Calculated properties

1. NiBr2 (R-3m, #166), 2D form, 2 layers thick: LDA E_vac − E_CBM 5.64 eV
2. GeSi2N4 (P21/m, #11), neutral N self-interstitial, 28-atom simulation cell: PBEsol (remark: doubtful) largest atomic spin magnetic moment 0.292 Bohr magnetons
3. LaYO3 (C2/m, #12), neutral antisite Y on the La sublattice, pure-element reservoirs, 30-atom supercell: PBE (remark: doubtful: it includes the strain energy of another functional's geometry) ΔEf -0.47 eV
4. Rh3Si2 (P-3m1, #164), (0001)-oriented surface, 10.1 Å thick layer: PBEsol average nearest-neighbor distance 2.393 Å, distance between the top and bottom atomic planes of the slab 8.115 Å, smallest interatomic separation 2.350 Å
5. LuAl2GaO6 (Cm): MACE-MPA-0+D3(BJ) (machine-learned potential) mean atomic volume 11.2 Å3/atom
6. rock-salt LiBr, (001)-oriented surface, 16.2 Å thick layer: LDA ionization potential (IP) 6.69 eV
7. YBiV2O8 (I-4m2): AM05 mean atomic volume 13.8 Å3/atom
8. ordered Sn0.2Si0.3Ge0.5 (Cm, #8), Sb replacing Sn (site 1 of 2), sublattice concentration 1/6: r2SCAN (remark: doubtful: it includes the strain energy of another functional's geometry) substitutional energy 0.65 eV
9. PdNi (R-3m, #166), (10-10)-oriented surface, 4.6 Å thick layer: PET-OMat-S (machine-learned potential) surface energy 1.67 J m-2
10. CuPt-ordered GaP0.5As0.5, (11-20)-oriented surface, 8.0 Å thick layer: PBE+D3(BJ) ionization potential (IP) 5.18 eV
11. LuScSbBi (R3m, #160): PET-OMAD-S (machine-learned potential) mean atomic volume 26.9 Å3/atom
12. ordered Sc0.8In0.2N (I4/mmm, #139): PET-OMat-S+D3(BJ) (machine-learned potential) C44 137.3 GPa
13. TiSi2O6 (C222, #21), neutral O vacancy defect (next to 2 Si), pure-element reservoirs, 36-atom supercell: MACE-MPA-0 (machine-learned potential) ΔEf 6.07 eV
14. CSi7 (Cm, #8): PBEsol formation energy 0.14 eV/atom
15. AgAl (R-3m), (11-20) surface, 10.2 Å film: PBEsol work function Φ 4.33 eV
16. WIr3O8 (Immm, #71), Al replacing Ir (site 1 of 2), sublattice concentration 1/6: LDA (remark: doubtful: it includes the strain energy of another functional's geometry) substitutional energy -5.85 eV